Simulation summary

| Compound | Symmetry | System | Theory | ¹⁴N Fermi contact hyperfine constant [MHz] | ¹⁴N anisotropic hyperfine constant b (A∥ = a + 2b) [MHz] | C_Q(¹⁴N) [MHz] | net unpaired spin inside the atomic Voronoi polyhedron [electrons] |
|---|---|---|---|---|---|---|---|
| aluminium nitride | - | (Y_Al + Nᵢ) complex, charge 0, spin 1/2, about Cs symmetry, nucleus: N with 4 Al at 1.88 to 1.91 Å, 2.79 Å from the atom with the most spin, mean of 2 alike | PBEsol on HSE06 geometries | 5.11 | 1.77 | 0.37 | 0.033 |
| gallium(III) nitride | - | (Ge_Ga + Nᵢ) complex, charge +1, spin 1/2, about C1 symmetry, nucleus: N with 4 Ga at 1.93 to 1.96 Å, 2.82 Å from the atom with the most spin | PBEsol on HSE06 geometries | 8.51 | 2.33 | 0.41 | 0.045 |
| BN | F-43m | Mg on B's site next to a vacancy of N, charge -1, spin 1/2, about Cs symmetry, nucleus: N with 4 B at 1.54 to 1.59 Å, 4.12 Å from the atom with the most spin, mean of 2 alike | PBEsol on HSE06 geometries | 8.01 | 1.06 | -0.20 | 0.020 |